{"formula": "t-lanthanum orthoniobate(101) slab", "case": "14.6 Å film", "xc": "PBEsol", "electron affinity χ [eV]": 1.28}
{"formula": "K3BAs2(110) slab", "sg": "C2/c", "case": "19.0 Å film", "xc": "HSE06", "electron affinity χ [eV]": 1.41}
{"formula": "Sn4OF6", "sg": "P212121", "case": "(010) surface, 10.7 Å film", "xc": "TASK", "electron affinity χ [eV]": 1.14}
{"formula": "HfSnS4", "sg": "P21/m", "case": "freestanding sheet, 1 layer", "xc": "LDA", "electron affinity χ [eV]": 5.51}
{"formula": "NaAlSe2(100) slab", "sg": "I4/mcm", "case": "15.1 Å film", "xc": "r2SCAN", "electron affinity χ [eV]": 3.39}
{"formula": "hafnium(IV) oxide(100) slab", "sg": "P42/nmc", "case": "5.3 Å film", "xc": "PBEsol", "electron affinity χ [eV]": 2.10, "measured": "HfO2 (phase not stated): electron affinity = 2.5 eV"}
{"formula": "Hf2CSe", "sg": "R3m", "case": "(11-20) surface, 5.1 Å film", "xc": "PBEsol", "electron affinity χ [eV]": 3.52}
{"formula": "In3GaTeSe3", "sg": "Pm", "case": "freestanding sheet, 1 layer", "xc": "r²SCAN+rVV10", "remark": "doubtful", "electron affinity χ [eV]": 3.87}
{"formula": "CuIn2Se3Cl", "sg": "Cm", "case": "(010) surface, 8.2 Å film", "xc": "r²SCAN+D3(BJ)-ATM", "electron affinity χ [eV]": 4.46}
{"formula": "plutonium(III) oxyfluoride(100) slab", "sg": "P4/nmm", "case": "3.9 Å film", "xc": "r2SCAN", "electron affinity χ [eV]": 2.29}
{"formula": "BeZn3SeTe3(010) slab", "sg": "Cm", "case": "6.2 Å film", "xc": "r2SCAN", "electron affinity χ [eV]": 3.43}
{"formula": "FrYO2(11-20) slab", "sg": "P63/mmc", "case": "7.1 Å film", "xc": "r²SCAN+D3(BJ)", "electron affinity χ [eV]": 0.81}
{"formula": "Zn2SeTe", "sg": "Cm", "case": "(010) surface, 4.1 Å film", "xc": "HSE06", "electron affinity χ [eV]": 2.85}
{"formula": "ZrSnS4", "sg": "Pmn21", "case": "freestanding sheet, 2 layers", "xc": "HLE17", "electron affinity χ [eV]": 7.55}
{"formula": "InGa4NAs4(11-20) slab", "sg": "R3m", "case": "7.8 Å film", "xc": "HISS", "electron affinity χ [eV]": 3.93}
{"formula": "SrTe2(100) slab", "sg": "I4/mcm", "case": "13.8 Å film", "xc": "N12-SX", "electron affinity χ [eV]": 3.27}
{"formula": "LiAgMoO4(100) slab", "sg": "I-4", "case": "12.6 Å film", "xc": "PBEsol", "electron affinity χ [eV]": 4.17}
{"formula": "chromium selenide bromide", "case": "S substituting for Se in a sheet, 1 in 12", "xc": "r2SCAN", "electron affinity χ [eV]": 5.69}
{"formula": "W3MoS4Te4", "case": "freestanding sheet", "xc": "r²SCAN+D3(BJ)", "electron affinity χ [eV]": 3.85}
{"formula": "BiTe2", "sg": "C2/m", "case": "freestanding sheet, 1 layer", "xc": "rVV10", "electron affinity χ [eV]": 4.38}
{"formula": "AgAuCl4", "case": "neutral Cl vacancy (1-fold site) in a sheet, 36-atom cell", "xc": "HISS", "electron affinity χ [eV]": 5.62}
{"formula": "RbLiPbCl6(11-20) slab", "sg": "P312", "case": "13.2 Å film", "xc": "HSEsol", "electron affinity χ [eV]": 5.99}
{"formula": "BaSrCdAs2(110) slab", "sg": "Cmc21", "case": "8.7 Å film", "xc": "PBEsol+D3(BJ)", "electron affinity χ [eV]": 1.51}
{"formula": "PoGa2Se4(100) slab", "sg": "I4/m", "case": "7.5 Å film", "xc": "PBEsol", "electron affinity χ [eV]": 4.26}